DFT results

Calculations on titanium nitride (100) (Fm-3m) deposited on ScAuSn(100) (F-43m) with r2SCAN+rVV10 with HSE06 band edges (remark: this method failed a lab check: a barrier's change between two metals on one substrate) yield an electron barrier of 0.322 eV and a hole barrier of -0.167 eV.
Calculations on P63/mmc PtSn(10-10) on P213 ZrOS(110) with r2SCAN+rVV10 with HSE06 band edges (remark: this method failed a lab check: a barrier's change between two metals on one substrate) yield an electron barrier of 0.894 eV and a hole barrier of 2.59 eV.